crystal  symmetry  theory  reflectance (450 nm) [%]  reflectance (550 nm) [%]  reflectance (633 nm) [%]  reflectance (650 nm) [%]
YCo₂Ga intermetallic  R3̄m  r²SCAN  48  55  58  57
Pd₈Pt₂Ga intermetallic  C2/m  r²SCAN  64  69  73  73
La₂Ni₄AgSi₃ (lanthanum nickel silver silicide)  P4̄m2  r²SCAN  44  52  52  51
CaPd4Ga2  P42/mnm  r²SCAN  57  59  61  62
Zr2Ti3Al  P-62c  r²SCAN  56  57  57  57
YNi₂In₃ intermetallic  Cmcm  r²SCAN  53  53  55  56
Mg₅Pt₂ intermetallic  Ibam  r²SCAN  61  69  75  76
Al₃Au₂IrZrHf₂  Amm2  r²SCAN  45  48  49  50